* amorphous InGaZnO4, Zn atom (bonded to 4 O; 3.14 Å from the defect) at interstitial H (charge -1; as a hydroxyl; nearest metals Ga at 2.4 Å, In at 2.5 Å, In at 2.7 Å, In at 2.9 Å and In at 3.1 Å): HSE06 on r2SCAN geometries (remark: such values missed their lab check; a learned potential made the glass; metals trap two of the electrons, and in HSE06 such forms are almost never as stable as charge +1; includes a lasting rearrangement of the glass) quadrupole coupling C_Q of ⁶⁷Zn 30.4 MHz